Calculated properties

SrPd6Ag6 in Immm by r²SCAN -> real dielectric function ε1(633 nm) -5.9, imaginary part of the dielectric function at 633 nm 13
BaAgAu2Ga2 in P-3m1 by r²SCAN -> real dielectric function ε1(633 nm) -2.3, imaginary part of the dielectric function at 633 nm 16
ZrAuZn2 in F-43m by r²SCAN -> real dielectric function ε1(633 nm) 0.06, imaginary part of the dielectric function at 633 nm 19
Ba4AgAuO in Cmcm by r²SCAN -> real dielectric function ε1(633 nm) -2.0, imaginary part of the dielectric function at 633 nm 6.0
TiCuP2 in P4/nmm by r²SCAN -> real dielectric function ε1(633 nm) 7.1, imaginary part of the dielectric function at 633 nm 27
Ti2Ir2In in P4/mbm by r²SCAN -> real dielectric function ε1(633 nm) 9.5, imaginary part of the dielectric function at 633 nm 32
Ca8Rh3Pd2 in Cmmm by r²SCAN -> real dielectric function ε1(633 nm) -6.3, imaginary part of the dielectric function at 633 nm 13
Y2Rh2Ir3B4 in Fmmm by r²SCAN -> real dielectric function ε1(633 nm) 7.5, imaginary part of the dielectric function at 633 nm 23
V4ZnC3 in P6_3/mmc by r²SCAN -> real dielectric function ε1(633 nm) -2.5, imaginary part of the dielectric function at 633 nm 25
TaNb3Mo in P-1 by r²SCAN -> real dielectric function ε1(633 nm) -2.6, imaginary part of the dielectric function at 633 nm 23
La4BiTeS2 in Imma by r2SCAN+rVV10 -> real dielectric function ε1(633 nm) 3.9, imaginary part of the dielectric function at 633 nm 4.9
TiTaNb2Mo in P2_1/m by r²SCAN -> real dielectric function ε1(633 nm) -3.6, imaginary part of the dielectric function at 633 nm 21